| Compound | System | Functional | Remark | Result |
|---|---|---|---|---|
| single Ir adatom on hydroxylated monoclinic HfO2(-111), with 2.3 terminal OH and 2.3 bridging OH per nm² | any adsorbate–surface reaction included | r2SCAN+rVV10 | this method missed its lab check; it reacts with the surface, and a lower structure may well be missing | binding energy against the free atom (positive if bound) 3.56 eV |
| bare Os2Al3-type Ru2Al3(110) with an atomically flat surface | surface cell area 155 Å² | PBEsol + Boltzmann transport | the same calculation in r2SCAN missed its lab check on pure metals | diffuseness 1 - p of electron scattering (share of drift momentum lost, 0 if specular) 0.392; added resistivity times thickness per surface of a thick film (averaged over current directions) 19.43 μΩ cm nm; added resistivity times thickness per surface of a thick film (current along [1-10]) 15.33 μΩ cm nm; added resistivity times thickness per surface of a thick film (current along [001]) 23.55 μΩ cm nm; diffuseness 1 - p of electron scattering (share of drift momentum lost, 0 if specular) (before relaxation) 0.405; added resistivity times thickness per surface of a thick film (if it were fully diffuse) 49.52 μΩ cm nm |